[transition-state theory on r2SCAN+rVV10] β-Si3N4(0001) slab carrying 6.0 OH and 6.0 NH surface groups per nm², reaction O-H* + Hf(NMe2)4 → O-Hf(NMe2)3* + HNMe2 (Hf(NMe2)4 = tetrakis(dimethylamido)hafnium) at a full inhibitor layer of (dimethylamino)trimethylsilane (bound by SiMe3(NMe2) + H* → SiC3H9* + C2H7N; 2.0 per nm²), 1.50 nm² supercell, gas pressure 10 Pa (remark: not checked against measurements; from a constrained structure, not a true saddle; the slab has a lower form; with estimated vibrations): common logarithm of the net per-site reaction rate in s⁻¹ at 150 °C, competition from other reactions ignored = -10.5, common logarithm of the net per-site reaction rate in s⁻¹ at 250 °C, competition from other reactions ignored = -9.0, common logarithm of the net per-site reaction rate in s⁻¹ at 350 °C, competition from other reactions ignored = -8.0
[transition-state theory on optB88-vdW//r2SCAN+rVV10] amorphous TiO2 with 4.1 OH/nm², reaction HfCl4 → HfCl4* (between the inhibitors) at a full inhibitor layer of trimethoxy(propyl)silane (bound by Si(nPr)(OMe)3 + H* → SiC5H13O2* + CH4O; 2.0 per nm²), 1.46 nm² supercell, gas pressure 10 Pa (remark: not checked against measurements; from a constrained structure, not a true saddle; one patch of a glass that a learned potential made; the product can fall back, so it assumes a further step that takes 1 s; the top may be a constrained point on the way into the layer; with estimated vibrations): common logarithm of the net per-site reaction rate in s⁻¹ at 150 °C, competition from other reactions ignored = 2.7, common logarithm of the net per-site reaction rate in s⁻¹ at 250 °C, competition from other reactions ignored = 2.8, common logarithm of the net per-site reaction rate in s⁻¹ at 350 °C, competition from other reactions ignored = 0.1
[transition-state theory on r2SCAN+rVV10] amorphous SiO2 with 4.1 OH/nm², reaction [C2F3O2]* + MoCl5 → Cl* + [C2F3O2]MoCl4 at a full inhibitor layer of CF3COOH (bound by CF3COOH + OH* → C2O2F3* + H2O; 3.4 per nm²), less one molecule per cell,, 1.45 nm² supercell, gas pressure 10 Pa (remark: not checked against measurements; one patch of a glass that a learned potential made; the slab has a lower form; with estimated vibrations): common logarithm of the net per-site reaction rate in s⁻¹ at 250 °C, competition from other reactions ignored = -13.4, common logarithm of the net per-site reaction rate in s⁻¹ at 400 °C, competition from other reactions ignored = -10.6, common logarithm of the net per-site reaction rate in s⁻¹ at 550 °C, competition from other reactions ignored = -8.8
[transition-state theory on optB88-vdW//r2SCAN+rVV10] bare Mo(110), reaction [C4H10N]* + MoO2Cl2 → Cl* + [C4H10N]MoO2Cl* at a full inhibitor layer of butylamine (bound by BuNH2 → C4H10N* + ½ H2; 5.9 per nm²), less one molecule per cell,, 1.54 nm² cell, gas at 10 Pa (remark: not checked against measurements; from a constrained structure, not a true saddle; other bonds change too; the adsorbed precursor is ionized, so this holds only at about one per cell; the top may be a constrained point on the way into the layer; with estimated vibrations): common logarithm of the net per-site reaction rate in s⁻¹ at 250 °C, competition from other reactions ignored = -1.9, common logarithm of the net per-site reaction rate in s⁻¹ at 400 °C, competition from other reactions ignored = -1.6, common logarithm of the net per-site reaction rate in s⁻¹ at 550 °C, competition from other reactions ignored = -1.3